In2CaSe3 in P-3m1 was studied in r2SCAN+rVV10, from the optical spectrum, where its Drude plasma frequency equals 1.79 eV.

Pt2ZnGa2Ge in Pnma was studied in r2SCAN, from the optical spectrum, where its Drude plasma frequency equals 6.92 eV.